compound & space group & system & functional & remark & result & observed \\
\hline
BaWF6 & Fm-3m & +1% uniaxial strain along [001] & vdW-DF3-opt1 & - & volume 23.7 Å3/atom & - \\
dimagnesium tricarbide & C2/m, monoclinic & - & RPA@r2SCAN & doubtful: it includes the strain energy of another functional's geometry & formation energy per atom 0.08 eV/atom & Mg2C3 (Pnnm): formation enthalpy = 80 kJ/mol, or 0.166 eV/atom (298 K) \\
Hf2TeSeS8 & P-1, triclinic & - & r2SCAN+D3(BJ) & - & ρ_calc 4.986 g cm⁻³; ⟨d_NN⟩ 2.537 Å; a-axis length 6.887 Å; unit-cell parameter b 6.917 Å; unit-cell edge length c 7.293 Å; Te–neighbour distance averaged over the 6 closest atoms 2.629 Å & - \\
Pd2PtCu & P4/mmm, tetragonal & - & PBEsol+SOC & - & volume 13.9 Å3/atom & - \\
AgYSSe & R3m, rhombohedral & - & MACE-MPA-0 (machine-learned potential) & - & volume 23.2 Å3/atom & - \\
B3NP2 & Imm2, orthorhombic & +3.6% [001] uniaxial strain & PBEsol & without LO-TO splitting & highest Γ-point phonon frequency 945 1/cm & - \\
Nb2Zn & I4/mmm & - & MS-PBEl & - & formation energy per atom 0.04 eV/atom & - \\
Al5Sb3Se3 & Pmm2 & on the lattice of Al5As3Se3 & HSEsol & - & calculated minimum direct band gap 0.790 eV & - \\